Computed values

| formula | space group | theory | result |
|---|---|---|---|
| BaUSiO6 | P42/m | DFT (r2SCAN) | modulus of rigidity 24 GPa; Young's modulus 65 GPa |
| CrFe<sub>2</sub>O<sub>4</sub> | No. 91 | r2SCAN+U | modulus of rigidity 61 GPa; Young's modulus 165 GPa |
| NdLaNa<sub>2</sub>Te<sub>4</sub> | No. 8 | DFT (r2SCAN) | V/N 34 Å^3/atom |
| ordered In<sub>0.8</sub>Ga<sub>0.2</sub>As | No. 119 | r2SCAN+rVV10 | magnetic moment per atom 0.0 Bohr magnetons per atom |